At the HSE06 on r²SCAN geometries level, an O atom (bonded to 1 In, 1 Ga and 1 Zn; 3.02 Å from the defect) at interstitial H (charge +1; as a hydroxyl; nearest metals In at 2.6 Å, In at 2.7 Å, Ga at 3.0 Å, Ga at 3.1 Å and Zn at 3.1 Å) in low-density a-InGaZnO4 model with ρ = 5.24 g·cm⁻³ (remark: such values missed their lab check; a learned potential made the glass) shows a C_Q (e²qQ/h) of ¹⁷O of 5.42 MHz.